DFT results

ScAu3Zn2 (P-3m1, #164) | r²SCAN | Re ε_r at 633 nm wavelength -12 | ε″(633 nm) 13
BaPd2Zn2 (Fddd, #70) | r²SCAN | Re ε_r at 633 nm wavelength -4.1 | ε″(633 nm) 14
ScZr3Mo8 (R3m, #160) | r²SCAN | Re ε_r at 633 nm wavelength -1.8 | ε″(633 nm) 40
Sr3Pt4Zn4 (Immm, #71) | r²SCAN | Re ε_r at 633 nm wavelength -3.3 | ε″(633 nm) 16
SrPtSn2 (Immm, #71) | r²SCAN | Re ε_r at 633 nm wavelength -0.24 | ε″(633 nm) 14
Cu3Ga4 (C2/m) | r²SCAN | Re ε_r at 633 nm wavelength -13 | ε″(633 nm) 27
Sc2MgRh (Fm-3m, #225) | r²SCAN | Re ε_r at 633 nm wavelength 3.7 | ε″(633 nm) 10
MgPd4Sb (C2/m) | r²SCAN | Re ε_r at 633 nm wavelength -6.1 | ε″(633 nm) 12
NiPdTaTe3 (P21/m) | r2SCAN+rVV10 | Re ε_r at 633 nm wavelength 9.9 | ε″(633 nm) 12
PdRh2S4 (Fd-3m, #227) | r²SCAN | Re ε_r at 633 nm wavelength 9.4 | ε″(633 nm) 17
V2S (P4/nmm, #129) | r2SCAN+rVV10 | Re ε_r at 633 nm wavelength 3.0 | ε″(633 nm) 19
NiCu5Ga2 (P4/mmm) | r²SCAN | Re ε_r at 633 nm wavelength -13 | ε″(633 nm) 12
Eu2Ir2GeC (Immm, #71) | r²SCAN | Re ε_r at 633 nm wavelength -2.7 | ε″(633 nm) 9.2
Nb5Ge2As (I4/mcm, #140) | r²SCAN | Re ε_r at 633 nm wavelength 0.57 | ε″(633 nm) 19
Sc2GaGe (P21/m, #11) | r²SCAN | Re ε_r at 633 nm wavelength 7.5 | ε″(633 nm) 12
Y2Zn5Sn (Cmcm) | r²SCAN | Re ε_r at 633 nm wavelength -3.2 | ε″(633 nm) 22
RhPd5 (P4/mmm, #123) | r²SCAN | Re ε_r at 633 nm wavelength -18 | ε″(633 nm) 21
ScNb5 (Cmmm, #65) | r²SCAN | Re ε_r at 633 nm wavelength -9.3 | ε″(633 nm) 15
BaPdZrSe3 (P21/m) | r2SCAN+rVV10 | Re ε_r at 633 nm wavelength 13 | ε″(633 nm) 5.2
Nb4GeC2Sb (P-6m2, #187) | r²SCAN | Re ε_r at 633 nm wavelength -0.86 | ε″(633 nm) 22
V2WRh9 (R-3m, #166) | r²SCAN | Re ε_r at 633 nm wavelength 3.1 | ε″(633 nm) 64
Ta5Ge3 (I4/mcm, #140) | r²SCAN | Re ε_r at 633 nm wavelength 5.8 | ε″(633 nm) 26
Ga2BiAs (I-42d, #122) | r2SCAN+rVV10 | Re ε_r at 633 nm wavelength 12 | ε″(633 nm) 17
Pd2Si3 (P63/mmc, #194) | r²SCAN | Re ε_r at 633 nm wavelength 0.11 | ε″(633 nm) 15